Calculated properties

CdAl4As4S (R3m, rhombohedral), holes / r2SCAN + SOC / Seebeck coefficient S at room temperature and doping concentration 1e+18 cm⁻³ 424 μV/K / Seebeck coefficient S at room temperature and doping concentration 1e+19 cm⁻³ 232 μV/K / Seebeck coefficient S at room temperature and doping concentration 1e+20 cm⁻³ 92 μV/K / Seebeck coefficient S at room temperature and doping concentration 1e+21 cm⁻³ 40 μV/K
In2AsP (I-42d, tetragonal), conduction-band electrons / r2SCAN + SOC (remark: The undoped crystal's own electrons and holes change the coefficient by 10 μV/K or more up to 10¹⁸ per cm³ at 900 K, and the second set's often at heavier doping and lower temperature too. Those values hang on the gap, and on giving electrons and holes the same relaxation time. r2SCAN usually makes a gap too narrow. HSE06 gives these bands a gap of 0.88 eV) / Seebeck coefficient S at room temperature and doping concentration 1e+18 cm⁻³ -128 μV/K / Seebeck coefficient S at room temperature and doping concentration 1e+19 cm⁻³ -41 μV/K
ZnSn2O5 (Cmcm, orthorhombic), conduction-band electrons / HSE06 + SOC / Seebeck coefficient S at room temperature and doping concentration 1e+18 cm⁻³ -322 μV/K / Seebeck coefficient S at room temperature and doping concentration 1e+19 cm⁻³ -142 μV/K / Seebeck coefficient S at room temperature and doping concentration 1e+20 cm⁻³ -38 μV/K
Ag2SnSiTe4 (Fmm2, orthorhombic), holes / r2SCAN + SOC (remark: The undoped crystal's own electrons and holes change the coefficient by 10 μV/K or more up to 10¹⁸ per cm³ at 600 K and up to 10¹⁹ at 900 K, and the second set's often at heavier doping and lower temperature too. Those values, of which some even have their sign reversed, hang on the gap, and on giving electrons and holes the same relaxation time. r2SCAN usually makes a gap too narrow. HSE06 gives these bands a gap of 0.70 eV) / Seebeck coefficient S at room temperature and doping concentration 1e+18 cm⁻³ 499 μV/K / Seebeck coefficient S at room temperature and doping concentration 1e+19 cm⁻³ 309 μV/K / Seebeck coefficient S at room temperature and doping concentration 1e+20 cm⁻³ 146 μV/K / Seebeck coefficient S at room temperature and doping concentration 1e+21 cm⁻³ 50 μV/K
Ag2HgSI2 (Cmc21, orthorhombic), conduction-band electrons / r2SCAN + SOC / Seebeck coefficient S at room temperature and doping concentration 1e+18 cm⁻³ -329 μV/K / Seebeck coefficient S at room temperature and doping concentration 1e+19 cm⁻³ -148 μV/K / Seebeck coefficient S at room temperature and doping concentration 1e+20 cm⁻³ -41 μV/K
Cu2ZnGeTe4 (I-4, tetragonal), conduction-band electrons / r2SCAN + SOC (remark: The undoped crystal's own electrons and holes change the coefficient by 10 μV/K or more up to 10¹⁹ per cm³ at 300 K, up to 10²⁰ at 600 K and up to 10²⁰ at 900 K, and the second set's often at heavier doping and lower temperature too. Those values hang on the overlap, and on giving electrons and holes the same relaxation time. r2SCAN can close a real gap. HSE06 gives these bands a gap of 0.37 eV) / Seebeck coefficient S at room temperature and doping concentration 1e+18 cm⁻³ -16 μV/K / Seebeck coefficient S at room temperature and doping concentration 1e+19 cm⁻³ -31 μV/K / Seebeck coefficient S at room temperature and doping concentration 1e+20 cm⁻³ -59 μV/K / Seebeck coefficient S at room temperature and doping concentration 1e+21 cm⁻³ -35 μV/K
Cs2MgH4 (I4/mmm, tetragonal), conduction-band electrons / r2SCAN + SOC / Seebeck coefficient S at room temperature and doping concentration 1e+18 cm⁻³ -513 μV/K / Seebeck coefficient S at room temperature and doping concentration 1e+19 cm⁻³ -317 μV/K / Seebeck coefficient S at room temperature and doping concentration 1e+20 cm⁻³ -141 μV/K / Seebeck coefficient S at room temperature and doping concentration 1e+21 cm⁻³ -55 μV/K
BaHf(BO3)2 (R-3c, rhombohedral), holes / HSE06 + SOC / Seebeck coefficient S at room temperature and doping concentration 1e+18 cm⁻³ 662 μV/K / Seebeck coefficient S at room temperature and doping concentration 1e+19 cm⁻³ 464 μV/K / Seebeck coefficient S at room temperature and doping concentration 1e+20 cm⁻³ 268 μV/K / Seebeck coefficient S at room temperature and doping concentration 1e+21 cm⁻³ 95 μV/K